Simulation summary

| compound | case | theory | remark | result |
|---|---|---|---|---|
| Mo/N-terminated (001) surface of β-phase Mo2N with a layer of adsorbed Br atoms | A = 1.08 nm² | rev-vdW-DF2 | - | work function (0.9 per nm²) 4.25 eV; mean Bader charge per adsorbate (0.9 per nm²) -0.53 e; work function (1.9 per nm²) 4.31 eV; mean Bader charge per adsorbate (1.9 per nm²) -0.52 e; work function (3.7 per nm²) 4.58 eV; mean Bader charge per adsorbate (3.7 per nm²) -0.51 e |
| bare Mo(110) | reaction C4H10O3P* → C4H10O2P* + O* at a full inhibitor layer of butylphosphonic acid (bound by BuPO3H2 → PC4H10O3* + ½ H2; 5.9 per nm²), 1.54 nm² cell | r²SCAN+rVV10 | this method missed its lab check on layers' densities and losses; other bonds change too; the products may lie far above their lowest places | reaction energy (to the adsorbed products) 0.15 eV |